GaAlSrS4 in I222, #23 / SCAN (remark: doubtful) / mean electron effective mass 0.55 m_e
CdK2Cs2As2 in R-3m, #166 / WC / mean electron effective mass 0.29 m_e
CsK3V4N8 in P-4m2 / WC / mean electron effective mass 0.20 m_e
bismuth selenoiodide in P21/m, #11 / PBEsol+D3(BJ) / mean electron effective mass 0.23 m_e
GeSSe in P21/c / N12 / mean electron effective mass 0.86 m_e
H2Al2TeSeO10 in C2, #5 / DFT-r2SCAN / mean electron effective mass 0.59 m_e
In3AlAs4 in Fmm2 / DFT-HSE06 / mean electron effective mass 0.05 m_e
CdZn5S2SeTe3 in Cm, #8 / OFR2 / mean electron effective mass 0.12 m_e
AlIrRuTi in F-43m, #216 / r²SCAN+SOC / mean electron effective mass 0.42 m_e
Na2LaSbTe2S2 in P2/m / DFT-PBEsol / mean electron effective mass 0.21 m_e
HgCdGeSiP4 in I-4, #82 / DFT (LDA) / mean electron effective mass 0.18 m_e
CdMg3S3Se in Pmmm, #47 / DFT-r2SCAN / mean electron effective mass 0.29 m_e